First-principles data

compound & case & functional & remark & bond-averaged F–Ru ICOHP for added F with 3-fold Ru coordination in an fcc hollow [eV] & mean F–Ru bond index ICOBI at the fcc adsorption site (added F coordinated by 3 Ru) \\
\hline
F-adsorbed Ru(0001) (θ = 5.3 F/nm², initially adsorbate-free surface) & 0.76 nm² cell & r2SCAN+rVV10 & from a provisional projection & -1.38 & 0.16 \\